Q: What does hybrid DFT (HSE06) give for BiGeTe$_{3}$ [P$\bar{3}$1m, No. 162]?
A: The total magnetic moment per atom is 0.0 μB per atom.

Task: estimate the r²SCAN+rVV10 result for ScTa$_{2}$O$_{6}$ [P2$_{1}$/c, No. 14] (spin-paired calculation).
Answer: cell volume per atom 12 Å³/atom